DFT results

Task: estimate the DFT (r2SCAN) result for an O atom (bonded to 2 In and 1 Ga; 3.21 Å from the defect) at interstitial H (charge -1; as a hydroxyl; nearest metals Ga at 2.5 Å, Zn at 2.5 Å, In at 2.6 Å, In at 2.6 Å and Zn at 3.3 Å) in melt-quenched amorphous InGaZnO4 (quench rate 3 K/ps) (remark: not checked against measurements; a learned potential made the glass; it may ionize in a larger cell; metals trap two of the electrons, and in HSE06 such forms are almost never as stable as charge +1; without the cell's charged background, about 0.2 eV higher per unit of positive charge; with the core hole its sign may differ).
Answer: ΔEB(O 1s, initial state) with respect to the pristine-film O average -0.39 eV and defect-induced initial-state shift in the O 1s binding energy of the same atom -0.19 eV

Q: What does DFT (PBEsol) give for wurtzite ZnO ((0001) film at -1% biaxial strain) (remark: not checked against measurements)?
A: The square of the thickness-mode electromechanical coupling factor kt is 5.4 %.

Task: estimate the HSE06-D3(BJ)//r2SCAN+rVV10 result for the reaction Ni* + 2 Cl* + 2 CH4(g) → Ni(CH3)2(g) + 2 HCl(g) at the added Ni atom (originally bonded to 4 Cl) on (10-14) NiCl2 with one additional NiCl2 unit (1.44 nm^2 surface supercell) (remark: r2SCAN+rVV10 missed its lab check on which materials etch; another spin state is close in energy).
Answer: overall reaction energy, normalised to the number of atoms removed 5.31 eV

Task: estimate the TASK result for interstitial H near the interface of amorphous HfO2 on amorphous InGa3Zn2O8 (1.4 Å into the amorphous InGa3Zn2O8 from interface 1, bonded to 1 O at charge +1, bonded to 1 In + 1 Zn at charge -1) (remark: one site in one model; includes a wider rearrangement of the stack; the same calculation in HSE06 missed its lab check).
Answer: U_eff (q = 0) -4.89 eV

Q: What does HSE06-D3(BJ)//r2SCAN+rVV10 give for the reaction O-H* + HfCl4 → O-HfCl3* + HCl on Si(100)-2×1 fully covered by H–Si–Si–OH dimers with the same orientation along the row (simulation cell cross-section 1.18 nm²) (remark: r2SCAN+rVV10 missed its lab check on barriers)?
A: The Ea from the adsorbed state is 0.73 eV and the transition-state energy referenced to the reactants at infinite separation is -0.64 eV.

Task: estimate the optB86b-vdW result for a two-layer heterostack of H-WSTe atop MoSe2 with an AbA CbC stacking sequence and Te below and S above the upper layer's W plane (stacking listed bottom to top, anions in uppercase, layers strained to a common in-plane lattice constant) (remark: not checked against measurements; sensitive to the choice of valence shells).
Answer: total energy relative to the AbA BaB configuration 39.47 meV per unit cell and d_int (distance between the layers' facing atomic planes) 3.524 Å

Q: What does LC-ωPBE-D3(BJ)/SMD//B3LYP-D4 give for hydrolysis of Ga(OH)2(H2O)–AsH2 (a cluster mimicking GaAs) at the Ga–As bond promoted by NH3(aq) (hydrolytic pathway, 1 M etchant, 3 added explicit waters) (remark: this method missed its lab check; includes the metal's uptake of water; the metal may hold too few waters)?
A: The Gibbs free energy of association of the separated reactants into the reactant complex at 25 °C is -19.5 kJ mol⁻¹, the G_rel of the first TS (H transfer) at 25 °C, referenced to the free reactants is 50.1 kJ mol⁻¹ and the ΔG(separated reactants → product complex) at 25 °C is -19.1 kJ mol⁻¹.

Q: What does r2SCAN+rVV10 give for atomic O adsorbed on θ-TaN(0001), with a full layer of NH in the places of the next N (areal density of adsorbates: 1.12 nm⁻²) (remark: the program warned about an electronic state; an idealized termination; a bond of the surface opens)?
A: The slab deformation energy is 3.24 eV, the interaction energy of adsorbate and substrate frozen in their adsorbed geometries is -8.65 eV, the Ec^nl contribution to E_ads is 0.14 eV, the ΔE_ZPE on adsorption is 0.08 eV and the harmonic wavenumber of the highest-frequency adsorbate mode is 918 cm⁻¹.